Q: What does DFT-HSE06 give for N incorporated in place of trivalent Ge (bonded to three Ge) near the interface of the SiO₂/Ge(001) stack (1.0 Å deep in Ge, measured from interface 2) (remark: one site in one model; this method missed its lab check)?
A: The 73Ge isotropic hyperfine interaction at the main spin-bearing atom, charge state -1 is -182.4 MHz.

Q: What does DFT-HSE06 give for interstitial H near the interface of HfO2 on Ge(001) (3.8 Å into the amorphous HfO2 from interface 1, the upper (001) face of Ge against HfO2, bonded to 1 O at charge +1, bonded to 3 Hf at charge -1) (remark: one site in one model; its rebonding leaves an atom further out short of a bond; this method missed its lab check)?
A: The 73Ge isotropic hyperfine interaction at the main spin-bearing atom, charge state 0 is -138.3 MHz.

Q: What does DFT-HSE06 give for interstitial O near the interface of SiO₂ on Si₀.₇₅Ge₀.₂₅(001) strained to Si (in a-SiO₂, 1.9 Å from interface 1, nearest neighbours 1 Ge + 2 Si (q = +1) and 2 Si (q = -2)) (remark: one site in one model; its depth differs with its charge; this method missed its lab check)?
A: The 73Ge isotropic hyperfine interaction at the main spin-bearing atom, charge state +1 is -151.8 MHz.